Simulation summary

GaInO3 in Cm, #8 / DFT (PBE) / computed E_g (direct) 1.518 eV [observed: GaInO3 (β-Ga2O3 type, C2/m): band gap = 3.3 eV (approximate)]
ordered Ge0.9Si0.1 in R3m, #160, applied [1-100]–[0001] shear of +0.75% / DFT-LDA / computed E_gap 0.19 eV
Sn2CuAu in P-3m1, #164, -2.4% equibiaxial strain in (10-10) / DFT (PBEsol) / computed E_gap 0.00 eV
AgInO in P4222, #93 / DFT (PBE) / E_form -0.29 eV atom⁻¹
ordered W0.75Mo0.25Se2 in Pmm2, #25, +1.5% equibiaxial strain in (010) / HSEsol / computed E_gap 1.25 eV
ordered MgS0.5Te0.5 in P4/mmm, #123, 4 GPa / GLLB-SC (remark: doubtful) / harmonic mean of the directional hole effective masses 0.416 m_0
VTiTaHfSi8 in Cm, #8, +2% axial strain along [010] at fixed cross-section / DFT (PBEsol) / mean nearest-neighbour distance 2.508 Å / shortest Si nearest-neighbour distance 2.358 Å / longest Si bond length in the first coordination shell 2.877 Å
ordered RuPtGe0.5Si1.5 in Pm, #6 / rSCAN (remark: doubtful: it includes the strain energy of another functional's geometry) / E_form -0.60 eV atom⁻¹
ordered Hg0.5Zn0.5S in P2, #3, +2.4% axial strain along [001] at fixed cross-section / DFT (PBEsol) / mean nearest-neighbour distance 2.392 Å / shortest S nearest-neighbour distance 2.298 Å / longest S bond length in the first coordination shell 2.637 Å
MgCdSe2 in R3m, -1% biaxial strain in the (10-10) plane / DFT (PBE) (remark: without LO-TO splitting) / highest optical phonon frequency at Γ 273 1/cm
rock-salt HfN in Fm-3m / r2SCAN meta-GGA / DOS within ~0.2 eV of E_F 0.294 states/eV per atom / average electron speed at the Fermi level 11.19 10⁵ m/s
Ru2Ta4C3N3 in P-62m, #189, +3% biaxial strain in (10-10), no Poisson relaxation / DFT (PBE) / strain energy 42.78 meV/atom / average in-plane stress (tensile positive) 19.33 GPa
Al3NP2 in P3m1, #156 / DFT (PBE) / lowest optical phonon frequency at Γ (imaginary shown as negative) 93.38 1/cm
ordered Ba0.5Sr0.5TaO3 in P4/mmm, #123, -1.6% strain applied along the [100] axis / DFT (PBEsol) / strain energy 3.498 meV/atom / tension-positive uniaxial stress -5.487 GPa
2H-CuYO2 / DFT-LDA (remark: doubtful) / harmonic mean of the directional hole effective masses 1.995 m_0
SnCu2ZnO4 in P4mm, #99, 4.5 GPa / rev-vdW-DF2 / lattice parameter a 3.821 Å / c 6.778 Å / volumetric mass density 6.297 g cm⁻³ / mean nearest-neighbour distance 1.990 Å / shortest Cu nearest-neighbour distance 1.932 Å / longest Cu bond length in the first coordination shell 1.940 Å
ordered Zr0.5Ti0.5O2 in Cmmm, #65, +1.5% strain applied along the [001] axis / rigid-ion Morse (force field) / lowest optical phonon frequency at Γ (imaginary shown as negative) 179.0 1/cm
Ag2WZrS4 in P3m1, #156, 1.5 GPa / PBE+D3(BJ) / lattice parameter a 3.277 Å / c 15.36 Å / volumetric mass density 7.198 g cm⁻³ / mean nearest-neighbour distance 2.454 Å / shortest W nearest-neighbour distance 2.421 Å / longest W bond length in the first coordination shell 2.463 Å
ordered W0.25Mo0.75S2 in Imm2, #44 / DFT-LDA / average volume per atom 16.8 A^3/atom
Y2ScLaO6 in R3, #146 / SevenNet-0+D3(BJ) (machine-learned potential) / average volume per atom 14.6 A^3/atom
W2TiRuO8 in P2/m, +1% biaxial strain in the (001) plane / r2SCAN meta-GGA / DOS within ~0.4 eV of E_F 0.419 states/eV per atom
BiTiO3 in Pm-3m / PET-OMat-S (machine-learned potential) / average volume per atom 12.5 A^3/atom
VTi3O8 in Immm, #71, +1% axial strain along [010] at fixed cross-section / DFT (PBE) / mean nearest-neighbour distance 1.945 Å / shortest O nearest-neighbour distance 1.922 Å / longest O bond length in the first coordination shell 2.010 Å
TaTiSiGe in Pmm2 / r2SCAN meta-GGA / DOS within ~0.2 eV of E_F 0.527 states/eV per atom / average electron speed at the Fermi level 5.118 10⁵ m/s
WCr in Cmmm, #65 / DFT (PBE) / volumetric mass density 13.90 g cm⁻³ / mean nearest-neighbour distance 2.605 Å / lattice parameter a 3.060 Å / unit-cell parameter b 4.368 Å / c 4.215 Å / average nearest-neighbor distance at the 8-coordinate Cr site 2.636 Å
Co3Fe4Mn in Pm, #6, -0.5% strain applied along the [001] axis / DFT (PBE) / net magnetization 2.17 Bohr magnetons per atom
Ca4GeBr4 in P-43m, #215 / WC / computed E_gap 0.37 eV
ordered Ge0.5Sn0.5Si2N4 in P1, #1, +1.2% strain applied along the [100] axis / SevenNet-l3i5 (machine-learned potential) / average volume per atom 11.1 A^3/atom
HfSnS4 in P3m1, #156 / optB88-vdW / computed E_gap 1.01 eV
VSn11O24 in Pmm2, #25, fixed Zr11VO24 cell / DFT (PBE) / mean nearest-neighbour distance 2.014 Å / average distance from the Sn site to its first coordination shell 2.222 Å
CdMn3Se4 in P3m1, +0.8% biaxial strain in the (0001) plane / PBE0 / net magnetization 1.88 Bohr magnetons per atom
CoO in P63/mmc / DFT (PBE) / net magnetization 0.00 Bohr magnetons per atom